Simulation summary

monoclinic Ca4SnPbTe6 (C2/m) | PET-OMAD-S (machine-learned potential) | shear modulus (Hill average) 23.43 GPa | Young's modulus (Hill average) 58.61 GPa | highest zone-centre vibration of the computed cell 191.4 cm⁻¹ | energy of mixing from Ca2SnTe3 and Ca2PbTe3 in the Immm structure 0.336 meV/atom | Poisson's ratio (Hill average) 0.251 | longitudinal speed of sound in a polycrystal 3.594 km/s
tetragonal SrSc2In3 (P4/mmm) | PET-MAD-S 1.6 (machine-learned potential) | shear modulus (Hill average) 15.27 GPa | Young's modulus (Hill average) 41.64 GPa | elastic constant C11 54.16 GPa | elastic constant C12 51.98 GPa | elastic constant C13 44.17 GPa | elastic constant C33 69.37 GPa
hexagonal CsZnP (P63/mmc) | MACE-MPA-0 (machine-learned potential) | shear modulus (Hill average) 24.14 GPa | Young's modulus (Hill average) 58.29 GPa | elastic constant C11 92.40 GPa | elastic constant C12 33.46 GPa | elastic constant C13 9.91 GPa | elastic constant C33 40.86 GPa
Mg2CdZnTe2Se2 (Pmm2) | PET-MAD-S 1.6 (machine-learned potential) | shear modulus (Hill average) 18.20 GPa | Young's modulus (Hill average) 47.93 GPa | highest zone-centre vibration of the computed cell 279.9 cm⁻¹ | energy of mixing from Mg2CdZnTe4 and Mg2CdZnSe4 in the Pmm2 structure 20.49 meV/atom | Poisson's ratio (Hill average) 0.317 | longitudinal speed of sound in a polycrystal 3.861 km/s
tetragonal Ba4LiZn (P4/mmm) | PET-OMat-S (machine-learned potential) | shear modulus (Hill average) 7.18 GPa | Young's modulus (Hill average) 17.43 GPa | elastic constant C11 21.24 GPa | elastic constant C12 4.60 GPa | elastic constant C13 6.02 GPa | elastic constant C33 16.05 GPa
rhombohedral Cd2Zn5S5Te2 (R3m) | PBEsol | shear modulus (Hill average) 24.17 GPa | Young's modulus (Hill average) 64.18 GPa | elastic constant C11 94.39 GPa | elastic constant C12 47.26 GPa | elastic constant C13 40.45 GPa | elastic constant C33 114.2 GPa
orthorhombic MgMn3STe3 (Amm2) | PBEsol (remark: not the ground state) | shear modulus (Hill average) 12.29 GPa | Young's modulus (Hill average) 33.78 GPa | largest spin moment on one atom 4.376 μB | Poisson's ratio (Hill average) 0.374 | longitudinal speed of sound in a polycrystal 3.725 km/s | transverse speed of sound in a polycrystal 1.669 km/s
cubic LiTiPtTl (F-43m) | PET-OMat-S (machine-learned potential) | shear modulus (Hill average) 41.53 GPa | Young's modulus (Hill average) 111.5 GPa | elastic constant C11 143.6 GPa | elastic constant C12 105.0 GPa | elastic constant C44 68.94 GPa | Poisson's ratio (Hill average) 0.342
Ta2WMoN4 (P3m1) | PET-OMAD-S (machine-learned potential) | shear modulus (Hill average) 210.7 GPa | Young's modulus (Hill average) 524.2 GPa | elastic constant C11 575.5 GPa | elastic constant C12 208.8 GPa | elastic constant C13 199.6 GPa | elastic constant C33 715.8 GPa
RuO2 (Pa-3) | PET-OMAD-S (machine-learned potential) | shear modulus (Hill average) 155.6 GPa | Young's modulus (Hill average) 397.0 GPa | elastic constant C11 473.5 GPa | elastic constant C12 205.3 GPa | elastic constant C44 171.9 GPa | Poisson's ratio (Hill average) 0.276; vs measured: C44 144 GPa (cubic Pa-3, Brillouin scattering)
monoclinic K2AcSbTe4 (P2/m) | PET-OMat-S (machine-learned potential) | shear modulus (Hill average) 13.97 GPa | Young's modulus (Hill average) 34.96 GPa | Poisson's ratio (Hill average) 0.252 | longitudinal speed of sound in a polycrystal 2.927 km/s | transverse speed of sound in a polycrystal 1.687 km/s | elastic Debye temperature 163.5 K
Li2AlBSe4 (I-4) | PET-MAD-S 1.6 (machine-learned potential) | shear modulus (Hill average) 24.78 GPa | Young's modulus (Hill average) 62.96 GPa | elastic constant C11 74.68 GPa | elastic constant C12 22.60 GPa | elastic constant C13 38.59 GPa | elastic constant C33 62.53 GPa
hexagonal Hg3S2Te (P63mc) | PET-OMAD-S (machine-learned potential) | shear modulus (Hill average) 8.08 GPa | Young's modulus (Hill average) 22.99 GPa | elastic constant C11 64.65 GPa | elastic constant C12 43.32 GPa | elastic constant C13 36.14 GPa | elastic constant C33 83.93 GPa
TaVNi2Al2 (P-4m2) | vdW-DF3-opt2 | shear modulus (Hill average) 79.08 GPa | Young's modulus (Hill average) 203.3 GPa | elastic constant C11 264.8 GPa | elastic constant C12 106.2 GPa | elastic constant C13 102.0 GPa | elastic constant C33 269.1 GPa
triclinic ZnCd5S4Te2 (P1) | PBEsol | shear modulus (Hill average) 17.82 GPa | Young's modulus (Hill average) 48.25 GPa | highest zone-centre vibration of the computed cell 289.1 cm⁻¹ | energy of mixing from Zn3S2Te and Cd3S2Te in the Imm2 structure 6.741 meV/atom | Poisson's ratio (Hill average) 0.354 | longitudinal speed of sound in a polycrystal 3.858 km/s
tetragonal YAg2GaS4 (I-4) | MACE-MPA-0 (machine-learned potential) | shear modulus (Hill average) 10.89 GPa | Young's modulus (Hill average) 30.37 GPa | elastic constant C11 55.20 GPa | elastic constant C12 43.98 GPa | elastic constant C13 43.43 GPa | elastic constant C33 58.44 GPa
trigonal Cs6OTe2 (P-3m1) | PBEsol | shear modulus (Hill average) 7.60 GPa | Young's modulus (Hill average) 19.39 GPa | elastic constant C11 28.06 GPa | elastic constant C12 8.28 GPa | elastic constant C13 8.51 GPa
tetragonal Sc3Pd2Au (P4/mmm) | MACE-MPA-0 (machine-learned potential) | shear modulus (Hill average) 33.45 GPa | Young's modulus (Hill average) 89.47 GPa | elastic constant C11 127.6 GPa | elastic constant C12 74.42 GPa | elastic constant C13 75.21 GPa | elastic constant C33 121.2 GPa
tetragonal ordered Fe3Sn0.5Ge0.5 (P4/mmm) | MACE-MPA-0 (machine-learned potential) | shear modulus (Hill average) 57.35 GPa | Young's modulus (Hill average) 152.9 GPa | elastic constant C11 192.4 GPa | elastic constant C12 129.6 GPa | elastic constant C13 138.5 GPa | elastic constant C33 173.5 GPa
hexagonal Ti2PtAuIn2 (P-6m2) | MACE-MPA-0 (machine-learned potential) | shear modulus (Hill average) 26.81 GPa | Young's modulus (Hill average) 74.41 GPa | elastic constant C11 190.3 GPa | elastic constant C12 147.7 GPa | elastic constant C13 58.56 GPa | elastic constant C33 137.6 GPa
cubic TaCo2In (Fm-3m) | MACE-MPA-0 (machine-learned potential) | shear modulus (Hill average) 63.04 GPa | Young's modulus (Hill average) 170.6 GPa | elastic constant C11 226.2 GPa | elastic constant C12 176.7 GPa | elastic constant C44 115.5 GPa | Poisson's ratio (Hill average) 0.353
rhombohedral Pb4MgSe2Te3 (R3m) | MACE-MPA-0 (machine-learned potential) | shear modulus (Hill average) 19.56 GPa | Young's modulus (Hill average) 50.66 GPa | elastic constant C11 62.48 GPa | elastic constant C12 28.05 GPa | elastic constant C13 31.73 GPa | elastic constant C33 62.84 GPa
monoclinic NaAuBaTe2 (P2/c) | PBEsol | shear modulus (Hill average) 7.98 GPa | Young's modulus (Hill average) 21.59 GPa | highest zone-centre vibration of the computed cell 195.1 cm⁻¹ | Poisson's ratio (Hill average) 0.352 | longitudinal speed of sound in a polycrystal 2.437 km/s | transverse speed of sound in a polycrystal 1.164 km/s
stannite-type Ag2ZnGeS4 | PET-MAD-S 1.6 (machine-learned potential) | shear modulus (Hill average) 19.61 GPa | Young's modulus (Hill average) 53.09 GPa | elastic constant C11 71.04 GPa | elastic constant C12 52.69 GPa | elastic constant C13 51.64 GPa | elastic constant C33 93.24 GPa